Calculated properties

compound, symmetry, functional, remark, ΔE_mix vs. P-31m SnSiTe3 and P-31m PbSiTe3 [meV/atom]
PbSnSi2Te6, P312, DFT-LDA, doubtful: the cell and its end members may not have kept one structure, -5.088